PBEsol on HSE06 geometries predicts that a Zn substitutional (Zn(C)) in diamond (carbon) (charge state 0, spin S = 1, roughly C2v local symmetry) has a net spin on all the C atoms of 1.75 electrons and a net spin on all the Zn atoms of 0.25 electrons. PBEsol on HSE06 geometries predicts that a Mg–F defect pair (Mg(Si)–F(C)) in 4H-silicon carbide (4H phase, S = 1/2 center at the C h site and Si k site, net charge 0 e, local symmetry close to C1) (remark: this charge is never the stable one) has a net spin on all the C atoms of 0.26 electrons, a net spin on all the F atoms of 0.10 electrons, a net spin on all the Mg atoms of 0.03 electrons and a net spin on all the Si atoms of 0.61 electrons. r2SCAN on HSE06 geometries gives a Hf–C defect pair (Hf(Zr)–C(O)) in monoclinic zirconium dioxide (q = +1, S = 1/2, 3-fold coordinated O site with a mean Zr–O distance of 2.09 Å, approximate C1 symmetry) a net spin on all the C atoms of 0.70 electrons, a net spin on all the Hf atoms of 0.01 electrons, a net spin on all the O atoms of 0.22 electrons and a net spin on all the Zr atoms of 0.06 electrons. hybrid DFT (HSE06) predicts that a F–C defect pair (F(O)–C(O)) in o-hafnia (#29) (defect charge 0, S = 1/2, O positions (3 × Hf, d_avg = 2.10 Å) and (4 × Hf, d_avg = 2.18 Å), ~C1 point symmetry) (remark: this charge is never the stable one; the electron may be partly the host's own) has a net spin on all the C atoms of 0.68 electrons, a net spin on all the F atoms of 0.00 electrons, a net spin on all the Hf atoms of 0.12 electrons and a net spin on all the O atoms of 0.20 electrons. DD-PBE0 on HSE06 geometries gives a C interstitial defect (C(i)) in beta-gallium(III) oxide (spin-1/2 center with charge +1 and roughly C1 symmetry) (remark: this charge is never the stable one) a net spin on all the C atoms of 0.66 electrons, a net spin on all the Ga atoms of 0.09 electrons and a net spin on all the O atoms of 0.25 electrons.